DFT results

r2SCAN+rVV10 run on PdPt3S8 (R-3m) finished: DOS effective mass m_d* of the conduction band = 0.88 mₑ, 300 K effective density of conduction-band states N_C = 2.1e+19 cm⁻³, energy separation to the next conduction band = 0.56 eV, effective mass of holes = 1.4 mₑ, m_dh* = 8.0 mₑ, effective density of states in the valence band at 300 K = 5.7e+20 cm⁻³
r²SCAN run on Li2U3V2O15 (I41/amd) finished: DOS effective mass m_d* of the conduction band = 35 mₑ, 300 K effective density of conduction-band states N_C = 5.1e+21 cm⁻³, energy separation to the next conduction band = 0.00 eV, effective mass of holes = 16 mₑ, m_dh* = 19 mₑ, effective density of states in the valence band at 300 K = 2.1e+21 cm⁻³